Computed values

Task: estimate the HSE06 on r²SCAN geometries result for an O atom (neighbours Ga at 1.83 Å (which has 3 O), In at 2.15 Å (5 O), In at 2.17 Å (5 O); 2.78 Å from the defect) at an O vacancy (charge +1; the missing O was bonded to 2 Ga and 2 Zn; nearest metals Ga at 1.7 Å, Zn at 2.1 Å, Zn at 2.3 Å, Ga at 2.6 Å and Zn at 3.5 Å) in reduced-density amorphous InGaZnO4 (ρ = 5.24 g cm⁻³) (remark: a learned potential made the glass; the structure isn't a minimum in HSE06; this form is never the stable one in HSE06).
Answer: local s spin magnetization inside the PAW sphere 0.008 electrons and on-site p spin magnetisation within the PAW radius 0.052 electrons